## palladium nickel germanide (PdNiGe₂) (space group Pmn2₁, No. 31), (010) face, 11.2 Å thick layer
optB86b-vdW results
mean density of states in a window of roughly ±0.2 eV centred on EF: 0.439 states/eV per atom

## TiWNi4 (space group C2/m)
revPBE results
mean density of states in a window of roughly ±0.2 eV centred on EF: 0.607 states/eV per atom

## Ta2NbN3, (10-10) film, about 14 Å thick (on the ordered crystal's own axes)
DFT-PBEsol results
mean density of states in a window of roughly ±0.2 eV centred on EF: 0.397 states/eV per atom

## molybdenum phosphide (MoP₄) (space group C2/c, No. 15), (001) face, 10.8 Å thick layer
DFT-PBE results
mean density of states in a window of roughly ±0.2 eV centred on EF: 0.293 states/eV per atom

## TiPtSe2Te2 (space group P3m1), sheet, 2 layers
PBE+D3(BJ) results
mean density of states in a window of roughly ±0.2 eV centred on EF: 0.390 states/eV per atom

## titanium chromium nitride (Ti₂CrN₃) (space group Immm, No. 71)
DFT-PBE results
mean density of states in a window of roughly ±0.2 eV centred on EF: 0.375 states/eV per atom
degree of spin polarisation around EF: -17.24 %
largest local spin magnetic moment μ_spin: 1.954 μ_B

## osbornite (TiN), (001) face, 18.9 Å thick layer
vdW-DF-C09 results
mean density of states in a window of roughly ±0.2 eV centred on EF: 0.393 states/eV per atom

## HfZrSe4 (space group R-3m), (11-20) surface, 9.9 Å film
DFT-r2SCAN results
mean density of states in a window of roughly ±0.2 eV centred on EF: 0.104 states/eV per atom